Simulation summary

crystal; symmetry; system; expt.; theory; E_form [eV atom⁻¹]
KPO3; No. 19; -; KPO3 (monoclinic, P21/c): formation enthalpy = -1246 kJ/mol; r²SCAN; -2.44
BiBO3; No. 14; -; -; r2SCAN+rVV10; -2.03
Gd2LuPd2; R-3; -; -; r²SCAN; -0.72
NbCo3B2; No. 181; spin polarisation off; -; PBE; -0.48
EuPt2In; No. 36; -; -; PBE; -0.74
Tl2O2F; No. 12; -; -; r2SCAN+rVV10; -1.12
Y2Pd2In; No. 127; -; -; r²SCAN; -0.92
K2ZnSiTe4; No. 21; -; -; r²SCAN; -0.68